monoclinic Co2 O6 Pa1 Rb2 (Cm, no. 8) by r²SCAN+U -> valence band effective density of states N$_{v}$ at 300 K 2.3e+20 cm⁻³, energy offset ΔE to the next same-spin valence band 0.20 eV, absolute energy difference between the majority- and minority-spin VBMs 0.39 eV
tetragonal Se1 Sn1 (I4mm, no. 107) by r²SCAN+rVV10 -> calculated smallest direct gap 0.25 eV, calculated band gap in the presence of spin-orbit coupling 0.00 eV [lab value: Se1 Sn1 (B29, Pnma): band gap = 0.88 eV; Se1 Sn1 (orthorhombic, Pnma): smallest direct gap = 1.2 eV (300 K)]